1. SiO2 layer on the (001) surface of silicon, Si atom (bonded to 4 O at 1.60 to 1.63 Å; bonded to the added O; 3.1 Å into the amorphous SiO2 from the interface) at a Si dangling bond (backed by three O) with added OH (charge 0; 2.6 Å into the amorphous SiO2 from the interface) in a stack: r2SCAN ΔSCF on HSE06 geometries (remark: atoms' shifts narrowly missed their lab check; one small model of the interface; the frozen core made Si's shifts 12% too large in test molecules; includes this model's interface dipole) ΔBE(Si 2p) vs. the interior mean of defect-free Si 3.95 eV